First-principles data

[r2SCAN] ScPt2In [Fm-3m]: second-order elastic constant C11 = 164 GPa, second-order elastic constant C12 = 155 GPa, second-order elastic constant C44 = 72.5 GPa
[r2SCAN] CrPdAu2 [P4/mmm, #123]: second-order elastic constant C11 = 187 GPa, second-order elastic constant C12 = 106 GPa, second-order elastic constant C13 = 140 GPa, second-order elastic constant C33 = 179 GPa, second-order elastic constant C44 = 73.9 GPa, second-order elastic constant C66 = 25.3 GPa
[r2SCAN] Nb2Te4O13 [P-1, #2]: second-order elastic constant C45 = -0.6 GPa, second-order elastic constant C46 = 0.3 GPa, second-order elastic constant C56 = 10.8 GPa
[r2SCAN] Ba4AlSi3 [Pmm2]: second-order elastic constant C11 = 72.2 GPa, second-order elastic constant C12 = 16.2 GPa, second-order elastic constant C13 = 12.8 GPa, second-order elastic constant C22 = 63.3 GPa, second-order elastic constant C23 = 23.5 GPa, second-order elastic constant C33 = 45.2 GPa